DFT results

At the the study of a defect (r2SCAN, along one configuration coordinate) level, a Ni-on-Cu substitution in monoclinic copper niobium oxide CuNbO₃ in No. 12 shows a defect's Huang-Rhys factor of 7.9 and a room-temperature width of the acceptor's emission band of 0.37 eV. According to the study of a defect (r2SCAN+rVV10, along one configuration coordinate), a P-on-S substitution in realgar (As₄S₄) has a defect's Huang-Rhys factor of 24.4 and a room-temperature width of the acceptor's emission band of 0.39 eV. At the the study of a defect (r2SCAN+rVV10, along one configuration coordinate) level, Sb on Te's site in Ga2Te3 in Cc shows a defect's Huang-Rhys factor of 17.8 and a room-temperature width of the acceptor's emission band of 0.28 eV. At the the study of a defect (r2SCAN+rVV10, along one configuration coordinate) level, a C-on-S substitution in monoclinic mercury cadmium sulfide HgCd₂S₃ in No. 9 shows a defect's Huang-Rhys factor of 251.2. At the the study of a defect (r2SCAN, along one configuration coordinate) level, a P-on-S substitution in monoclinic ordered AgGaSe₀.₅S₁.₅ in No. 5 shows a defect's Huang-Rhys factor of 6.1 and a room-temperature width of the acceptor's emission band of 0.23 eV. According to the study of a defect (r2SCAN, along one configuration coordinate), a N-on-O substitution in zircon-type ScVO₄ in No. 141 has a defect's Huang-Rhys factor of 11.3 and a room-temperature width of the acceptor's emission band of 0.625 eV. According to the study of a defect (r2SCAN+rVV10, along one configuration coordinate), a Ge-on-Te substitution in cubic ordered Mg₀.₇₅Hg₀.₂₅Te in No. 215 has a defect's Huang-Rhys factor of 212.0. According to the study of a defect (r2SCAN, along one configuration coordinate), a Mg-on-Al substitution in triclinic yttrium aluminum oxide Y₄Al₄O₁₁ in No. 1 has a defect's Huang-Rhys factor of 15.1 and a room-temperature width of the acceptor's emission band of 0.61 eV. According to the study of a defect (r2SCAN, along one configuration coordinate), Nb on W's site in LiLaW2O8 in P-1 has a defect's Huang-Rhys factor of 29.7 and a room-temperature width of the acceptor's emission band of 0.754 eV. At the the study of a defect (r2SCAN+rVV10, along one configuration coordinate) level, a Sn-on-S substitution in cubic ordered Hg₀.₂₅Cd₀.₇₅S in No. 215 shows a defect's Huang-Rhys factor of 114.5. At the the study of a defect (r2SCAN, along one configuration coordinate) level, a N-on-O substitution in rhombohedral ordered LiTa₀.₅Nb₀.₅O₃ in No. 146 shows a defect's Huang-Rhys factor of 19.4 and a room-temperature width of the acceptor's emission band of 0.721 eV. At the the study of a defect (r2SCAN, along one configuration coordinate) level, a Si-on-vanadium substitution in monoclinic tin vanadium oxide SnV₄O₁₂ in No. 5 shows a defect's Huang-Rhys factor of 14.1 and a room-temperature width of the acceptor's emission band of 0.668 eV. According to the study of a defect (r2SCAN, along one configuration coordinate), a Ni-on-Cu substitution in monoclinic barium copper vanadium sulfide Ba₂Cu₃VS₆ in No. 15 has a defect's Huang-Rhys factor of 9.0 and a room-temperature width of the acceptor's emission band of 0.28 eV. At the the study of a defect (r2SCAN, along one configuration coordinate) level, a B-on-Si substitution in hexagonal SiO₂ in No. 180 shows a defect's Huang-Rhys factor of 33.6 and a room-temperature width of the acceptor's emission band of 1.043 eV. At the the study of a defect (r2SCAN+rVV10, along one configuration coordinate) level, a Ga-on-Ge substitution in orthorhombic GeS in No. 62 shows a defect's Huang-Rhys factor of 9.8 and a room-temperature width of the acceptor's emission band of 0.30 eV. According to the study of a defect (r2SCAN, along one configuration coordinate), a Hf-on-Ta substitution in monoclinic lithium tantalum oxide Li₅TaO₅ in No. 12 has a defect's Huang-Rhys factor of 22.0 and a room-temperature width of the acceptor's emission band of 0.752 eV. At the the study of a defect (r2SCAN, along one configuration coordinate) level, a Si-on-P substitution in monoclinic lanthanum phosphide LaP₇ in No. 14 shows a defect's Huang-Rhys factor of 8.1 and a room-temperature width of the acceptor's emission band of 0.28 eV. According to the study of a defect (r2SCAN, along one configuration coordinate), a P-on-S substitution in cubic ordered Mg₀.₇₅Cd₀.₂₅S in No. 215 has a defect's Huang-Rhys factor of 16.8 and a room-temperature width of the acceptor's emission band of 0.43 eV. According to the study of a defect (r2SCAN, along one configuration coordinate), Sc on Zr's site in Zr3TiO8 in I-42m has a defect's Huang-Rhys factor of 35.4 and a room-temperature width of the acceptor's emission band of 0.784 eV. At the the study of a defect (r2SCAN, along one configuration coordinate) level, P on S's site in NaLa(SO4)2 in P-1 shows a defect's Huang-Rhys factor of 21.2 and a room-temperature width of the acceptor's emission band of 0.851 eV. According to the study of a defect (r2SCAN, along one configuration coordinate), a Ga-on-Ge substitution in tetragonal HfGeO₄ in No. 88 has a defect's Huang-Rhys factor of 21.8 and a room-temperature width of the acceptor's emission band of 0.658 eV. According to the study of a defect (r2SCAN, along one configuration coordinate), a C-on-N substitution in alpha-Ge₃N₄ has a defect's Huang-Rhys factor of 12.1 and a room-temperature width of the acceptor's emission band of 0.537 eV. At the the study of a defect (r2SCAN, along one configuration coordinate) level, Si on V's site in BaV8O21 in P-1 shows a defect's Huang-Rhys factor of 18.0 and a room-temperature width of the acceptor's emission band of 0.573 eV. According to the study of a defect (r2SCAN+rVV10, along one configuration coordinate), Sb on Te's site in Ag2HgSiTe2Se2 in C2 has a defect's Huang-Rhys factor of 8.1 and a room-temperature width of the acceptor's emission band of 0.22 eV. According to the study of a defect (r2SCAN, along one configuration coordinate), a N-on-O substitution in monoclinic calcium aluminum oxide CaAl₂O₄ in No. 14 has a defect's Huang-Rhys factor of 19.1 and a room-temperature width of the acceptor's emission band of 0.764 eV. At the the study of a defect (r2SCAN+rVV10, along one configuration coordinate) level, Li on Mg's site in Mg2TeSe in R3m shows a defect's Huang-Rhys factor of 17.8 and a room-temperature width of the acceptor's emission band of 0.39 eV. At the the study of a defect (r2SCAN+rVV10, along one configuration coordinate) level, a Co-on-Sn substitution in 4H-SnS₂ shows a defect's Huang-Rhys factor of 107.9. At the the study of a defect (r2SCAN, along one configuration coordinate) level, Na on Mg's site in MgB7 in Imma shows a defect's Huang-Rhys factor of 7.8 and a room-temperature width of the acceptor's emission band of 0.44 eV. According to the study of a defect (r2SCAN+rVV10, along one configuration coordinate), Sb on Te's site in Ag2HgGeTe2S2 in C2 has a defect's Huang-Rhys factor of 11.7 and a room-temperature width of the acceptor's emission band of 0.23 eV. According to the study of a defect (r2SCAN+rVV10, along one configuration coordinate), a Na-on-Cd substitution in cubic ordered Mg₀.₂₅Cd₀.₇₅Te in No. 215 has a defect's Huang-Rhys factor of 15.5 and a room-temperature width of the acceptor's emission band of 0.29 eV. According to the study of a defect (r2SCAN+rVV10, along one configuration coordinate), a Pd-on-Ag substitution in orthorhombic Ag₃AsSe₄ in No. 31 has a defect's Huang-Rhys factor of 5.6 and a room-temperature width of the acceptor's emission band of 0.18 eV.